Calculated properties

Within r²SCAN+rVV10, a shorted capacitor of wurtzite Ga0.67Sc0.33N (0001) between N-ended ZrN(111) electrodes (8 cation planes thick, ordered alloy with zigzag chains of the rarer cation, rock-salt ZrN strained to fit the film, abrupt single-domain model, planes counted from the interface that the polarization points away from) (remark: not checked against measurements; an electrode reconstructed) is found to have a mean net Bader charge on the cations of cation layer 7 of 1.70 e and a mean net Bader charge on the cations of cation layer 8 of 1.72 e.
a wurtzite Al0.67Sc0.33N (0001) film on a Mo(110) bottom contact and under a W(110) top contact, electrodes shorted (8 cation planes thick, ordered alloy with zigzag chains of the rarer cation, bcc Mo and bcc W strained to fit the film, abrupt single-domain model, polarized toward the top interface, planes counted from the interface that the polarization points away from) was studied in r²SCAN+rVV10 (remark: not checked against measurements), where its mean net Bader charge on the cations of cation layer 7 equals 2.22 e and its mean net Bader charge on the cations of cation layer 8 equals 2.08 e.
a short-circuited capacitor of tetragonal P4mm PbZr0.5Ti0.5O3(001) with Rh-terminated RhAl(001) electrodes (17 cation planes thick, ending in PbO, ordered alloy, CsCl-type RhAl strained to fit the film, abrupt single-domain model, planes counted from the interface that the polarization points away from) was studied in r²SCAN+rVV10 (remark: not checked against measurements; the electrode is strained by up to 5.2%), where its mean net Bader charge on the cations of cation layer 7 equals 1.40 e, its mean net Bader charge on the cations of cation layer 8 equals 2.46 e, its mean net Bader charge on the cations of cation layer 9 equals 1.40 e, its mean net Bader charge on the cations of cation layer 10 equals 2.46 e, its mean net Bader charge on the cations of cation layer 11 equals 1.40 e and its mean net Bader charge on the cations of cation layer 12 equals 2.46 e.
Within r²SCAN+rVV10, a ferroelectric Pca2_1 Hf0.5Zr0.5O2(001) film sandwiched between O-terminated IrO2(100) electrodes under short-circuit conditions (8 cation planes thick, ordered alloy, rutile IrO2 strained to fit the film, abrupt single-domain model, polarization counted from cubic fluorite, with 1 O removed for each outermost cation at its top interface, polarized toward the top interface, planes counted from the interface that the polarization points away from) (remark: not checked against measurements; some inner layers became tetragonal or distorted; an electrode reconstructed) is found to have a mean net Bader charge on the cations of cation layer 7 of 2.66 e and a mean net Bader charge on the cations of cation layer 8 of 2.42 e.
a wurtzite Al0.86Sc0.14N(0001) film sandwiched between N-terminated NbN(111) electrodes under short-circuit conditions (N = 8 cation planes, ordered alloy, minority cation in zigzag chains, rock-salt NbN strained to the film, single domain, planes counted from the interface the polarization is directed away from) was studied in r²SCAN+rVV10 (remark: not checked against measurements; an electrode reconstructed; an interface reacted), where its mean net Bader charge on the cations of cation layer 7 equals 2.32 e and its mean net Bader charge on the cations of cation layer 8 equals 2.32 e.